Relaxed structures from a DFT study of Ba on Ga's site in Ga3AlP4 (P-43m)

They can include metastable forms and reference structures, such as a clean host or a free molecule. Learned potentials proposed many of the starting structures, and made any amorphous part.

A periodic cell (Al6BaGa17P24, charge -1), relaxed in r2SCAN with forces of up to 0.15 eV/Å left:
48
Lattice="-5.4595 -5.4595 5.4595 -5.4595 5.4595 5.4595 -5.4595 0 -10.9189" pbc="T T T"
Ga -8.225 -0.101 -8.138
P -9.591 -1.449 -6.754
P -6.94 1.134 -6.685
Ga -8.223 2.617 -5.457
Al -10.88 5.365 -5.487
Ga -8.152 -2.836 -5.443
Al -5.468 -0.093 -5.42
P -9.409 -4.336 -4.209
P -9.591 1.305 -4.053
P -4.075 1.301 -4.104
P -12.286 4.06 -4.088
P -6.822 -1.436 -4.038
Ba -11.097 -2.305 -2.923
Ga -5.463 -2.73 -2.652
Ga -8.114 0.014 -2.681
Ga -2.722 -0.037 -2.727
Ga -10.919 2.703 -2.729
P -12.246 1.312 -1.391
P -6.756 1.397 -1.374
P -9.548 4.049 -1.363
P -4.093 -1.362 -1.33
P -9.253 -1.132 -1.031
Al -5.464 -0.013 0.02
Ga -8.186 2.697 -0.007
Ga -8.113 -2.779 0.075
Al -10.883 0.028 0.084
P -12.273 -1.453 1.315
P -6.822 4.108 1.31
P -6.805 -1.363 1.428
P -4.076 1.316 1.374
P -9.573 1.42 1.429
Ga -5.457 2.748 2.627
Ga -10.904 -2.757 2.651
Ga -13.598 -0.103 2.719
Ga -8.202 0.007 2.728
Ga -5.508 -2.713 2.786
P -9.609 -1.4 3.998
P -6.815 1.455 3.991
P -4.087 4.01 4.036
P -6.818 -4.15 4.112
P -12.281 1.32 4.103
Al -5.496 0.089 5.347
Ga -8.282 -2.789 5.363
Al -10.886 -0.011 5.437
Ga -8.191 2.712 5.464
P -7.424 -0.825 6.228
P -9.644 1.442 6.846
Ga -8.303 0.069 8.183

A periodic cell (Al6BaGa17P24, charge +1), relaxed in r2SCAN with forces of up to 0.18 eV/Å left:
48
Lattice="-5.4595 -5.4595 5.4595 -5.4595 5.4595 5.4595 -5.4595 0 -10.9189" pbc="T T T"
P -6.914 1.278 -6.81
Ga -8.137 -2.739 -5.6
Al -5.573 -0.016 -5.451
Ga -8.22 2.67 -5.51
P -9.244 -4.592 -4.587
P -4.141 1.342 -4.103
P -9.588 1.356 -4.109
P -6.9 -1.401 -4.049
Ga -10.913 2.748 -2.786
Ba -10.056 -2.72 -2.691
Ga -5.496 -2.697 -2.674
Ga -2.777 -0.013 -2.736
Ga -8.109 0.172 -2.728
P -12.262 1.349 -1.464
P -6.915 -4.078 -1.384
P -9.616 4.09 -1.356
P -4.138 -1.346 -1.343
P -6.778 1.463 -1.336
P -9.17 -0.847 -0.841
Al -5.479 0.022 0.02
Ga -8.229 2.758 0.015
Al -11.045 0.12 0.114
Ga -8.114 -2.732 0.171
P -12.263 -1.461 1.344
P -1.431 -1.392 1.366
P -9.583 1.425 1.428
P -4.108 1.358 1.358
P -6.864 4.108 1.363
P -6.782 -1.329 1.461
Ga -10.851 -2.708 2.741
Ga -13.61 -0.161 2.723
Ga -2.788 -0.024 2.746
Ga -5.494 2.705 2.678
Ga -5.463 -2.766 2.773
Ga -8.213 0.027 2.769
P -4.108 4.046 4.025
P -6.897 -4.09 4.072
P -4.154 -1.383 4.115
P -9.576 -1.325 4.107
P -6.854 1.406 4.084
Al -5.62 5.323 5.319
Ga -8.218 -2.703 5.469
Al -10.982 0.009 5.454
Al -5.554 0.006 5.453
Ga -8.243 2.718 5.457
P -6.892 -1.335 6.78
P -9.619 1.374 6.806
Ga -8.236 -0.016 8.116

A periodic cell (Al6BaGa17P24, charge +3), relaxed in r2SCAN with forces of up to 0.19 eV/Å left:
48
Lattice="-5.4595 -5.4595 5.4595 -5.4595 5.4595 5.4595 -5.4595 0 -10.9189" pbc="T T T"
P -6.789 -1.348 -9.484
P -7.19 0.851 -6.28
Al -10.944 -5.381 -5.362
Ga -8.114 -2.693 -5.357
Al -5.208 -0.052 -5.412
Ga -8.342 2.696 -5.241
P -6.65 -1.366 -4.126
P -9.629 1.299 -3.948
P -9.395 -3.699 -3.638
Ga -8.058 -0.071 -2.789
Ga -5.459 2.685 -2.808
Ba -12.17 -2.699 -2.703
Ga -2.683 -0.021 -2.731
Ga -10.924 2.746 -2.641
P -9.345 -1.78 -1.757
P -4.045 -1.372 -1.4
P -6.77 1.329 -1.401
P -9.441 4.085 -1.413
P -14.994 -1.31 -1.291
P -12.288 1.357 -1.326
Ga -8.04 -2.804 -0.064
Al -10.899 -0.115 -0.109
Al -5.392 0.001 -0.022
Ga -8.112 2.704 -0.049
P -9.505 1.292 1.224
P -12.272 -1.392 1.317
P -6.811 -1.329 1.307
P -6.792 4.099 1.341
P -9.432 -4.053 1.358
P -4.04 1.396 1.416
Ga -5.555 -2.699 2.712
Ga -8.172 0.007 2.656
Ga -10.818 2.65 2.696
Ga -5.466 2.793 2.732
Ga -2.85 -0.186 2.789
Ga -13.511 0.042 2.783
P -9.61 -1.346 3.956
P -6.827 1.406 4.041
P -6.811 -4.073 4.125
P -12.103 1.309 4.113
P -4.162 -1.488 4.163
Ga -8.327 -2.715 5.276
Al -5.394 0.093 5.38
Ga -8.151 2.775 5.444
Al -10.827 -0.036 5.479
P -7.301 -0.825 6.332
P -9.618 1.497 6.809
Ga -8.343 0.236 8.221

A periodic cell (Al6BaGa17P24, atomic moments summing to 0.5 μB), relaxed in r2SCAN with forces of up to 0.22 eV/Å left:
48
Lattice="-5.4595 -5.4595 5.4595 -5.4595 5.4595 5.4595 -5.4595 0 -10.9189" pbc="T T T"
P -6.934 1.257 -6.787
Ga -8.122 -2.753 -5.576
Ga -8.229 2.682 -5.506
Al -5.566 -0.024 -5.442
P -4.127 1.336 -4.103
P -9.585 1.355 -4.111
P -6.894 -1.397 -4.039
Ga -10.91 2.742 -2.785
Ba -10.171 -2.696 -2.712
Ga -5.49 -2.689 -2.661
Ga -2.767 -0.018 -2.731
Ga -8.116 0.159 -2.72
P -12.253 1.356 -1.465
P -6.898 -4.081 -1.372
P -9.609 4.1 -1.366
P -4.135 -1.341 -1.33
P -6.772 1.466 -1.346
P -9.127 -0.834 -0.83
Al -5.495 0.013 0.019
Ga -8.241 2.749 0.009
Ga -8.121 -2.725 0.149
Al -11.013 0.111 0.099
P -14.65 0.857 0.873
P -12.252 -1.457 1.339
P -4.115 1.343 1.349
P -1.42 -1.384 1.362
P -9.607 1.442 1.441
P -6.866 4.094 1.359
P -6.785 -1.346 1.467
Ga -10.855 -2.711 2.727
Ga -13.595 -0.14 2.717
Ga -2.793 -0.036 2.747
Ga -5.487 2.697 2.666
Ga -5.463 -2.754 2.788
Ga -8.222 0.031 2.751
P -4.135 4.027 4.012
P -6.885 -4.1 4.085
P -4.142 -1.39 4.135
P -9.583 -1.325 4.095
P -6.859 1.409 4.071
Al -5.569 5.336 5.34
Al -5.552 0.017 5.442
Ga -8.237 -2.712 5.453
Al -10.981 0.005 5.458
Ga -8.239 2.72 5.463
P -6.94 -1.3 6.741
P -9.625 1.378 6.815
Ga -8.25 -0.008 8.137

A periodic cell (Al6BaGa17P24, charge +2, atomic moments summing to 0.5 μB), relaxed in r2SCAN with forces of up to 0.13 eV/Å left:
48
Lattice="-5.4595 -5.4595 5.4595 -5.4595 5.4595 5.4595 -5.4595 0 -10.9189" pbc="T T T"
P -7.166 0.868 -6.343
Ga -8.194 -2.8 -5.408
Al -5.326 -0.149 -5.343
Ga -8.292 2.708 -5.321
P -9.522 -4.127 -4.068
P -12.227 4.09 -4.111
P -6.805 -1.45 -4.049
P -9.606 1.329 -4.003
Ga -8.09 0.01 -2.742
Ga -2.688 -0.029 -2.729
Ga -10.938 2.743 -2.687
Ba -11.748 -2.615 -2.643
P -14.962 -1.404 -1.413
P -4.06 -1.36 -1.37
P -12.281 1.361 -1.374
P -6.755 1.382 -1.369
P -9.506 4.065 -1.385
P -9.318 -1.189 -1.163
Ga -8.108 -2.794 0.025
Al -16.283 0.002 0.005
Al -10.932 0.043 0.046
Al -5.406 0 -0.007
Ga -8.151 2.717 -0.025
P -12.261 -1.411 1.35
P -6.802 4.097 1.331
P -9.501 -4.116 1.374
P -6.799 -1.338 1.358
P -9.527 1.399 1.362
P -4.02 1.376 1.37
Ga -10.892 -2.756 2.678
Ga -5.519 -2.722 2.723
Ga -2.772 -0.152 2.71
Ga -13.634 -0.015 2.696
Ga -8.169 0.021 2.683
Ga -5.435 2.755 2.662
Ga -10.893 2.696 2.786
P -9.577 -1.336 4.006
P -6.812 1.428 4.018
P -6.785 -4.125 4.095
P -4.109 -1.451 4.108
P -12.269 1.32 4.082
Ga -8.249 -2.748 5.3
Al -5.366 0.108 5.326
Al -10.905 -0.003 5.438
Ga -8.156 2.757 5.441
P -7.217 -0.864 6.316
P -9.614 1.459 6.782
Ga -8.308 0.169 8.178

A periodic cell (Al6BaGa17P24, charge +2, atomic moments summing to 0.5 μB), relaxed in r2SCAN with forces of up to 0.17 eV/Å left:
48
Lattice="-5.4595 -5.4595 5.4595 -5.4595 5.4595 5.4595 -5.4595 0 -10.9189" pbc="T T T"
Ga -8.218 -0.044 -8.141
P -9.587 -1.431 -6.785
P -6.882 1.299 -6.816
Ga -8.1 -2.785 -5.572
Ga -8.2 2.645 -5.478
Al -5.56 -0.02 -5.439
P -9.231 -4.608 -4.544
P -9.559 1.33 -4.058
P -4.144 1.314 -4.067
P -6.886 -1.418 -4.036
Ba -10.149 -2.586 -2.836
Ga -10.901 2.732 -2.76
Ga -2.786 -0.047 -2.704
Ga -8.071 0.139 -2.684
Ga -5.497 -2.711 -2.646
P -6.904 -4.1 -1.353
P -12.231 1.312 -1.444
P -4.134 -1.375 -1.307
P -6.772 1.447 -1.299
P -9.614 4.067 -1.322
P -9.168 -0.894 -0.822
Al -5.492 -0.017 0.042
Ga -8.23 2.739 0.042
Ga -8.15 -2.786 0.164
Al -11.024 0.093 0.156
P -12.281 -1.461 1.376
P -4.118 1.304 1.394
P -6.869 4.082 1.4
P -6.817 -1.357 1.466
P -9.584 1.418 1.462
Ga -5.495 2.676 2.689
Ga -5.487 -2.777 2.788
Ga -10.87 -2.734 2.755
Ga -13.627 -0.153 2.78
Ga -8.218 0.012 2.78
P -6.881 -4.129 4.095
P -9.592 -1.337 4.109
P -6.865 1.378 4.115
P -4.123 3.988 4.065
Ga -8.291 -2.812 5.433
Al -5.456 0.032 5.428
Al -5.6 5.295 5.359
Al -10.992 -0.021 5.484
Ga -8.242 2.698 5.497
P -7.106 -1.18 6.607
P -9.632 1.356 6.833
P -6.881 4.042 6.854
Ga -8.302 0.001 8.225

A periodic cell (Al6BaGa17P24, atomic moments summing to 0.5 μB), relaxed in r2SCAN with forces of up to 0.24 eV/Å left:
48
Lattice="-5.4595 -5.4595 5.4595 -5.4595 5.4595 5.4595 -5.4595 0 -10.9189" pbc="T T T"
P -7.311 0.841 -6.416
Ga -8.225 -2.801 -5.45
Al -5.479 -0.157 -5.371
Ga -8.338 2.697 -5.39
P -9.546 -4.215 -4.179
P -4.115 1.354 -4.14
P -6.843 -1.476 -4.021
P -9.653 1.34 -4.033
Ga -2.758 -0.036 -2.76
Ga -8.093 0.09 -2.796
Ga -10.978 2.717 -2.681
Ga -5.469 -2.745 -2.619
Ba -10.951 -2.693 -1.99
P -12.312 1.326 -1.37
P -6.754 1.429 -1.392
P -9.56 4.074 -1.378
P -4.106 -1.358 -1.339
P -9.062 -0.858 -0.917
Al -5.464 0.009 0
Ga -8.182 2.725 -0.013
Ga -8.068 -2.74 0.088
Al -10.917 0.141 0.106
P -12.259 -1.411 1.301
P -6.827 4.083 1.35
P -6.749 -1.372 1.437
P -4.105 1.36 1.352
P -9.539 1.444 1.45
Ga -10.876 -2.701 2.697
Ga -2.857 -0.142 2.664
Ga -13.661 -0.042 2.653
Ga -8.163 0.008 2.732
Ga -5.471 2.712 2.704
Ga -5.479 -2.813 2.774
P -4.101 4.056 4.048
P -6.874 -4.157 4.077
P -4.162 -1.468 4.11
P -9.549 -1.351 4.052
P -12.313 1.31 4.097
P -6.817 1.384 4.076
Ga -8.215 -2.741 5.412
Al -10.923 -0.029 5.447
Al -5.501 -0.02 5.426
Al -5.47 5.406 5.421
Ga -8.199 2.707 5.453
P -6.918 -1.321 6.691
P -9.59 1.36 6.805
P -6.835 4.055 6.815
Ga -8.212 -0.02 8.114

A periodic cell (Al6BaGa17P24, charge -1), relaxed in r2SCAN with forces of up to 0.14 eV/Å left:
48
Lattice="-5.4595 -5.4595 5.4595 -5.4595 5.4595 5.4595 -5.4595 0 -10.9189" pbc="T T T"
P -7.401 0.733 -6.26
Ga -8.202 -2.793 -5.43
Al -5.46 -0.136 -5.372
Ga -8.322 2.687 -5.366
P -9.501 -4.232 -4.171
P -4.082 1.342 -4.134
P -12.271 4.071 -4.103
P -6.805 -1.477 -4.006
P -9.637 1.353 -4.005
Ga -2.744 -0.04 -2.762
Ga -8.117 0.027 -2.733
Ga -10.968 2.71 -2.677
Ba -11.37 -2.759 -2.368
P -4.087 -1.382 -1.356
P -12.296 1.333 -1.36
P -6.752 1.403 -1.394
P -9.551 4.074 -1.374
P -9.297 -1.141 -1.155
Ga -8.121 -2.719 0.026
Al -5.441 -0.003 -0.012
Al -10.856 0.058 0.044
Ga -8.18 2.707 -0.025
P -12.257 -1.413 1.301
P -4.062 1.362 1.332
P -6.821 4.095 1.311
P -6.771 -1.373 1.392
P -9.541 1.416 1.418
Ga -5.454 2.74 2.644
Ga -5.51 -2.785 2.743
Ga -10.894 -2.731 2.661
Ga -13.634 -0.052 2.673
Ga -2.825 -0.137 2.706
Ga -8.154 0.012 2.703
Ga -10.925 2.68 2.819
P -9.575 -1.359 3.995
P -6.778 1.414 4.017
P -4.076 4.048 4.018
P -6.85 -4.161 4.071
P -4.159 -1.489 4.089
P -12.299 1.305 4.106
Ga -8.231 -2.722 5.343
Al -10.905 -0.024 5.423
Al -5.425 0.041 5.373
Ga -8.163 2.709 5.437
Al -5.421 5.408 5.418
P -7.058 -1.101 6.475
P -9.609 1.401 6.788
Ga -8.236 0.056 8.109

A periodic cell (Al6BaGa17P24, charge -1), relaxed in r2SCAN with forces of up to 0.17 eV/Å left:
48
Lattice="-5.4595 -5.4595 5.4595 -5.4595 5.4595 5.4595 -5.4595 0 -10.9189" pbc="T T T"
P -7.191 0.911 -6.465
Ga -8.202 -2.79 -5.428
Al -5.466 -0.118 -5.389
Ga -8.307 2.65 -5.402
P -9.529 -4.204 -4.149
P -4.104 1.34 -4.115
P -6.822 -1.45 -4.018
P -9.638 1.333 -4.02
Ga -8.115 0.038 -2.722
Ga -2.754 -0.029 -2.75
Ga -10.97 2.715 -2.69
Ga -5.479 -2.741 -2.638
Ba -11.356 -2.422 -2.494
P -12.299 1.324 -1.365
P -6.758 1.415 -1.386
P -9.559 4.07 -1.373
P -4.102 -1.361 -1.342
P -9.237 -1.089 -1.067
Al -5.461 0.006 0.006
Ga -8.188 2.714 -0.022
Ga -8.124 -2.75 0.058
Al -10.865 0.073 0.075
P -12.293 -1.403 1.285
P -6.834 4.109 1.318
P -6.799 -1.357 1.409
P -9.555 1.441 1.435
P -4.086 1.356 1.364
Ga -10.929 -2.712 2.649
Ga -2.817 -0.126 2.723
Ga -13.654 -0.043 2.681
Ga -8.182 0.02 2.722
Ga -5.467 2.769 2.654
Ga -5.536 -2.741 2.774
P -9.609 -1.363 3.992
P -6.802 1.443 4.009
P -4.079 4.064 4.037
P -6.858 -4.153 4.089
P -4.158 -1.462 4.116
P -12.307 1.321 4.098
Ga -8.285 -2.756 5.344
Al -10.92 -0.013 5.426
Al -5.462 0.062 5.36
Ga -8.188 2.716 5.446
Al -5.437 5.413 5.438
P -7.246 -0.963 6.337
P -9.659 1.441 6.802
P -6.831 4.066 6.817
Ga -8.296 0.095 8.122

A periodic cell (Al6BaGa17P24, charge +1), relaxed in r2SCAN:
48
Lattice="-5.4595 -5.4595 5.4595 -5.4595 5.4595 5.4595 -5.4595 0 -10.9189" pbc="T T T"
Ga -8.174 -0.067 -8.162
P -9.549 -1.448 -6.813
P -6.85 1.24 -6.801
Al -5.503 -0.072 -5.466
Ga -8.201 2.584 -5.491
Al -10.896 5.394 -5.467
Ga -8.201 -2.868 -5.447
P -9.558 -4.2 -4.133
P -6.836 -1.455 -4.081
P -9.591 1.279 -4.058
P -4.115 1.283 -4.087
Ga -5.48 -2.735 -2.667
Ba -10.941 -1.93 -2.724
Ga -2.738 -0.065 -2.738
Ga -8.053 0.031 -2.719
Ga -10.93 2.694 -2.738
P -12.265 1.277 -1.414
P -6.761 1.403 -1.354
P -9.574 4.053 -1.381
P -4.1 -1.384 -1.347
P -9.105 -1.055 -0.86
Al -5.456 -0.027 0.007
Ga -8.201 2.725 -0.031
Ga -8.089 -2.889 0.121
Al -10.945 0.058 0.146
P -12.317 -1.445 1.331
P -6.835 4.074 1.331
P -6.796 -1.362 1.421
P -4.091 1.303 1.369
P -9.544 1.422 1.413
Ga -10.91 -2.741 2.664
Ga -13.692 -0.058 2.681
Ga -8.196 0.001 2.718
Ga -5.454 2.723 2.65
Ga -5.493 -2.743 2.768
P -9.604 -1.363 4.007
P -6.851 1.416 4.032
P -6.824 -4.172 4.07
P -12.303 1.3 4.069
P -4.103 4.007 4.068
Ga -8.311 -2.878 5.315
Al -5.447 0.054 5.304
Al -10.94 -0.031 5.431
Ga -8.193 2.725 5.471
P -7.292 -1.049 6.306
P -9.638 1.405 6.791
P -6.823 4.053 6.822
Ga -8.347 0.039 8.163

A periodic cell (Al6BaGa17P24, atomic moments summing to 0.5 μB), relaxed in r2SCAN with forces of up to 0.12 eV/Å left:
48
Lattice="-5.4595 -5.4595 5.4595 -5.4595 5.4595 5.4595 -5.4595 0 -10.9189" pbc="T T T"
Ga -8.204 -0.085 -8.167
P -9.564 -1.45 -6.793
P -6.9 1.186 -6.759
Al -5.495 -0.085 -5.453
Ga -8.224 2.599 -5.49
Ga -8.186 -2.854 -5.448
P -9.513 -4.249 -4.164
P -6.831 -1.45 -4.063
P -9.597 1.291 -4.065
P -4.104 1.294 -4.106
Ga -5.471 -2.728 -2.655
Ba -10.943 -2.085 -2.71
Ga -2.74 -0.051 -2.738
Ga -8.073 0.041 -2.722
Ga -10.93 2.696 -2.737
P -12.263 1.29 -1.41
P -6.756 1.411 -1.373
P -9.565 4.048 -1.378
P -4.099 -1.372 -1.334
P -9.094 -1.003 -0.874
Al -5.47 -0.022 0.012
Ga -8.198 2.711 -0.019
Ga -8.091 -2.841 0.102
Al -10.924 0.059 0.125
P -12.303 -1.45 1.308
P -6.837 4.089 1.32
P -6.79 -1.38 1.433
P -4.093 1.308 1.364
P -9.561 1.425 1.43
Ga -10.908 -2.736 2.65
Ga -5.461 2.733 2.637
Ga -13.66 -0.079 2.683
Ga -8.196 -0.005 2.722
Ga -5.494 -2.739 2.782
P -9.61 -1.379 4.001
P -6.831 1.426 4.012
P -4.105 4.016 4.046
P -6.834 -4.164 4.086
P -12.3 1.307 4.074
Ga -8.309 -2.837 5.331
Al -5.473 0.055 5.322
Al -10.929 -0.025 5.427
Al -5.442 5.384 5.44
Ga -8.194 2.711 5.461
P -7.297 -1.01 6.317
P -9.642 1.41 6.808
P -6.83 4.05 6.819
Ga -8.324 0.045 8.155

A periodic cell (Al12BaGa35P48, charge -1), relaxed in r2SCAN:
96
Lattice="5.4595 10.9189 5.4595 5.4595 5.4595 -10.9189 -5.4595 10.9189 -5.4595" pbc="T T T"
Ga -0.001 13.647 -13.646
P 1.365 15.013 -12.283
Al 0.017 10.909 -10.924
Ga 2.721 13.641 -10.924
Al -0.018 16.323 -10.875
Ga 2.771 19.09 -10.878
P 3.513 10.12 -10.135
P 6.82 12.257 -9.551
P 1.284 12.367 -9.553
P 4.091 15.003 -9.554
P 1.362 17.726 -9.553
P 6.816 17.721 -9.558
P -1.408 15.009 -9.517
P 4.109 20.465 -9.54
Ba 5.236 8.535 -8.406
Ga -2.71 10.921 -8.197
Ga 2.627 11.013 -8.193
Ga 5.456 13.632 -8.192
Ga -0.038 13.692 -8.191
Ga 2.726 16.366 -8.184
Ga 0 19.096 -8.192
Ga 5.433 19.089 -8.219
Ga 2.733 21.835 -8.188
Ga 8.177 21.835 -8.186
P -1.319 12.278 -6.86
P 6.756 20.445 -6.897
P 1.388 9.53 -6.825
P 4.106 12.261 -6.816
P 1.365 15.005 -6.82
P 6.823 14.999 -6.825
P 4.099 17.723 -6.827
P 9.563 17.72 -6.812
P 1.365 20.465 -6.826
P 4.097 23.198 -6.816
P 3.941 6.623 -6.645
P 7.077 9.795 -6.556
Al 0.016 10.913 -5.485
Ga -2.689 13.587 -5.483
Ga 2.732 13.635 -5.457
Ga 8.197 13.643 -5.45
Al -0.001 16.353 -5.458
Al 5.46 16.359 -5.455
Ga 2.739 19.095 -5.468
Ga 8.099 19.084 -5.545
Al -0.014 5.456 -5.436
Ga 2.701 8.127 -5.411
Al 5.499 10.964 -5.382
P -3.928 12.082 -4.252
P 4.093 9.542 -4.101
P -1.338 9.554 -4.142
P 1.365 12.271 -4.097
P -1.373 15 -4.093
P 4.088 15.004 -4.088
P 9.553 15.015 -4.091
P 1.37 17.724 -4.118
P 6.826 17.721 -4.088
P 4.103 20.464 -4.105
P 1.32 6.817 -4.049
P 6.817 12.34 -4.031
Ga -0.012 8.234 -2.771
Ga 0.039 19.109 -2.762
Ga 2.703 5.457 -2.711
Ga -2.687 10.869 -2.741
Ga 2.729 10.901 -2.728
Ga -0.004 13.635 -2.728
Ga 5.43 13.652 -2.682
Ga 8.15 16.32 -2.69
Ga -2.663 16.419 -2.694
Ga 2.728 16.373 -2.73
Ga 5.465 19.099 -2.732
P 4.096 6.81 -1.359
P -1.372 6.911 -1.448
P 1.365 9.543 -1.37
P -1.359 12.263 -1.361
P 4.077 12.263 -1.353
P 1.363 15.004 -1.366
P 4.098 17.733 -1.367
P -1.306 17.793 -1.371
P 1.39 20.445 -1.421
P 1.357 4.074 -1.335
P 6.774 14.987 -1.332
Al -0.028 5.556 -0.108
Ga 2.725 8.172 0
Al 0.003 10.896 -0.003
Al 5.457 10.904 0.001
Ga 2.72 13.633 0.008
Ga 8.182 13.641 0.009
Al -0.002 16.37 -0.002
Ga 2.732 19.103 -0.011
Al 0.04 21.774 -0.035
P 4.091 9.542 1.359
P 6.815 12.274 1.367
P 4.082 15.002 1.374
P 1.36 17.743 1.356
Ga 2.732 10.906 2.732
Ga 5.454 13.64 2.741

A periodic cell (Al12BaGa35P48, charge +1), relaxed in r2SCAN:
96
Lattice="5.4595 10.9189 5.4595 5.4595 5.4595 -10.9189 -5.4595 10.9189 -5.4595" pbc="T T T"
P 1.35 15.016 -12.291
P 4.048 17.763 -12.306
Ga 2.744 8.208 -10.883
Al 5.396 10.898 -10.912
Ga 2.733 13.639 -10.932
Al -0.069 16.377 -10.928
Al 5.426 16.375 -10.922
Ga 2.82 19.119 -10.755
P 4.076 9.569 -9.561
P 1.377 12.278 -9.579
P 6.799 12.279 -9.559
P 4.072 15.016 -9.558
P 1.338 17.74 -9.56
P 6.803 17.735 -9.571
P -1.363 14.996 -9.537
P 4.176 20.504 -9.468
Ga 2.716 5.479 -8.152
Ba 6.348 8.161 -8.185
Ga 2.729 10.895 -8.223
Ga 0.053 13.657 -8.242
Ga 5.449 13.656 -8.19
Ga 2.721 16.38 -8.186
Ga 2.73 21.852 -8.155
Ga 5.456 24.558 -8.196
Ga 5.507 19.086 -8.142
P -1.267 12.247 -6.914
P 4.059 6.801 -6.804
P 1.373 9.542 -6.835
P 4.063 12.298 -6.846
P 1.35 15.017 -6.824
P 6.813 15.012 -6.83
P 4.1 17.729 -6.826
P 9.526 17.748 -6.847
P 1.363 20.466 -6.828
P 6.846 20.464 -6.817
P 4.102 23.211 -6.81
P 7.194 10.059 -6.314
Ga -2.634 13.623 -5.628
Ga 2.728 2.734 -5.455
Ga 2.718 8.142 -5.48
Al 0.037 10.902 -5.476
Ga 2.719 13.652 -5.463
Al -0.036 16.358 -5.467
Ga 2.732 19.093 -5.476
Al 5.471 21.826 -5.469
Ga 8.174 13.665 -5.45
Al 5.461 16.373 -5.449
Al 5.331 11.033 -5.335
P -3.703 11.762 -4.613
P 1.363 6.797 -4.094
P -1.271 9.465 -4.138
P 4.051 9.529 -4.083
P 1.357 12.284 -4.097
P -1.425 14.988 -4.071
P 4.09 15.004 -4.099
P 9.53 15.01 -4.076
P 1.365 17.708 -4.13
P 6.822 17.738 -4.097
P 4.104 20.452 -4.121
P 6.82 12.327 -4.041
Ga 0.041 19.115 -2.797
Ga 2.755 21.835 -2.781
Ga 2.727 5.444 -2.731
Ga -2.722 5.451 -2.721
Ga 0.04 8.137 -2.714
Ga 5.448 8.19 -2.723
Ga -2.627 10.754 -2.749
Ga 2.712 10.913 -2.72
Ga 0.004 13.645 -2.733
Ga 5.43 13.676 -2.682
Ga 2.727 16.366 -2.742
Ga 5.464 19.102 -2.734
P 1.345 4.081 -1.368
P -1.359 6.83 -1.376
P 4.076 6.82 -1.363
P 1.342 9.559 -1.36
P 4.08 12.272 -1.36
P 1.36 15.008 -1.37
P 6.815 15.01 -1.354
P 4.105 17.714 -1.385
P 1.416 20.436 -1.428
P -1.276 17.828 -1.338
Ga 2.716 8.188 -0.002
Al 5.456 10.91 -0.009
Ga 2.723 13.638 0.001
Al 0.033 16.384 0.009
Al 5.451 16.363 0.01
Ga 2.751 19.07 -0.023
P 4.087 9.553 1.352
P 6.821 12.277 1.35
P 4.082 15.003 1.364
P 1.383 17.749 1.368
Ga 2.811 5.615 2.748
Ga 2.712 10.91 2.713
Ga 5.455 13.631 2.713
Al 5.354 10.787 5.325

A periodic cell (Al12BaGa35P48, atomic moments summing to 0.5 μB), relaxed in r2SCAN:
96
Lattice="5.4595 10.9189 5.4595 5.4595 5.4595 -10.9189 -5.4595 10.9189 -5.4595" pbc="T T T"
P 1.35 15.027 -12.289
P 4.061 17.754 -12.301
Ga 2.741 8.203 -10.9
Al 5.4 10.909 -10.915
Ga -2.728 13.646 -10.913
Ga 2.736 13.646 -10.938
Al -0.067 16.368 -10.913
Al 5.437 16.377 -10.92
Ga 2.828 19.126 -10.78
P 4.049 9.588 -9.584
P 1.382 12.284 -9.592
P 6.807 12.279 -9.562
P 4.083 15.012 -9.558
P 1.349 17.742 -9.569
P 6.81 17.738 -9.563
P -1.36 14.985 -9.53
P 4.178 20.492 -9.468
Ga 2.707 5.457 -8.159
Ba 6.237 8.14 -8.155
Ga 2.73 10.909 -8.223
Ga 0.057 13.644 -8.242
Ga 5.456 13.649 -8.186
Ga 2.728 16.383 -8.193
Ga 2.728 21.853 -8.171
Ga 5.458 24.567 -8.197
Ga 5.507 19.096 -8.142
P -1.266 12.263 -6.908
P 4.009 6.761 -6.765
P 1.378 9.544 -6.838
P 4.075 12.291 -6.832
P 1.361 15.013 -6.835
P 6.821 15.012 -6.828
P 4.106 17.73 -6.827
P 9.538 17.738 -6.838
P 1.364 20.468 -6.827
P 6.845 20.469 -6.816
P 4.104 23.208 -6.817
P 7.239 10.063 -6.319
Ga -2.639 13.62 -5.605
Ga 2.712 8.151 -5.457
Al 0.03 10.9 -5.474
Ga 2.726 13.655 -5.461
Al -0.024 16.352 -5.477
Ga 2.736 19.092 -5.477
Al 5.468 21.826 -5.469
Al -0.005 5.457 -5.438
Ga 8.181 13.654 -5.449
Al 5.462 16.369 -5.449
Al 5.39 11.031 -5.342
P -3.678 11.771 -4.606
P 1.368 6.797 -4.073
P -1.27 9.465 -4.122
P 4.067 9.545 -4.089
P 1.358 12.285 -4.097
P -1.41 14.993 -4.085
P 4.094 15.007 -4.089
P 9.538 15.014 -4.086
P 1.37 17.698 -4.142
P 6.827 17.736 -4.1
P 4.101 20.456 -4.115
P 6.809 12.354 -4.018
Ga -2.626 10.77 -2.754
Ga 0.055 19.1 -2.806
Ga 2.755 21.834 -2.759
Ga 2.734 5.437 -2.725
Ga -2.723 5.454 -2.724
Ga 0.042 8.14 -2.717
Ga 5.456 8.192 -2.733
Ga 2.718 10.916 -2.72
Ga 0.002 13.648 -2.731
Ga 5.446 13.686 -2.664
Ga 2.731 16.369 -2.738
Ga -2.645 16.513 -2.717
Ga 5.467 19.097 -2.737
P 1.348 4.087 -1.36
P -1.358 6.835 -1.38
P 4.088 6.821 -1.368
P 1.351 9.557 -1.358
P 4.083 12.277 -1.355
P 1.363 15.012 -1.366
P 4.103 17.724 -1.375
P -1.276 17.823 -1.358
P 1.397 20.42 -1.448
P 6.812 15.019 -1.33
Ga 2.722 8.186 -0.002
Al 5.457 10.912 -0.005
Ga 2.724 13.641 0.006
Al 0.021 16.384 0.006
Ga 2.742 19.085 -0.021
P 4.094 9.548 1.351
P 6.825 12.276 1.357
P 4.089 15.004 1.369
P 1.377 17.748 1.367
Ga 2.724 10.909 2.717
Ga 5.459 13.631 2.726
Al 5.399 10.792 5.332
